{"formula": "decomposition of adsorbed CHCHCCHCH to adsorbed CHCHCCH and adsorbed CH on the Ir(100) surface", "xc": "RPBE//rev-vdW-DF2", "energy barrier for the surface reaction from the adsorbed initial state [eV]": 1.42}
{"formula": "reaction Rh(C2H4)2(acac)* → Rh(C2H4)(acac)* + C2H4* on Rh(211) precovered with 7.9 NH per nm²", "case": "1.78 nm² cell, acac: acetylacetonate", "xc": "rev-vdW-DF2", "remark": "this method missed its lab check on clean surfaces' barriers; a lower path, on which other bonds change too, may exist", "energy barrier for the surface reaction from the adsorbed initial state [eV]": 1.81, "TS energy vs. gas-phase reactant [eV]": 0.56}